Formula & Space group & System & Functional & Volume per atom [A^3/atom] \\
\hline
NiAl2 & Immm & - & r2SCAN-L & 13.1 \\
Sn3S2Se2Te2 & P3m1 & - & r2SCAN+rVV10+SOC & 27.2 \\
NaAlSnSe4 & I-4 & - & MS1 & 30.5 \\
Rb2CdSnBr6 & R3 & - & AM05 & 35.3 \\
ordered KNaSe0.5Te0.5 & P4mm & - & WC & 31.5 \\
ordered Pt3Si0.5Ge1.5 & C2/m & - & GGA-PBEsol & 15.6 \\
Al8NP7 & P-4m2 & - & r²SCAN & 18.9 \\
ordered SnS0.5Se0.25Te0.25 & C2/m & - & DFT-LDA & 25.5 \\
In4AlP3Sb2 & Imm2 & at 4 GPa & GGA-PBEsol & 26.1 \\
YOs2Al2B & P4/mmm & - & optB88-vdW & 16.1 \\
SrTiPt2Ga & I-4m2 & -1% biaxial strain in the (001) plane & HSE & 20.0 \\
Sc2CF2 & R-3m & (0001) plane strained biaxially by +0.75% & r2SCAN+D3(BJ) & 13.1 \\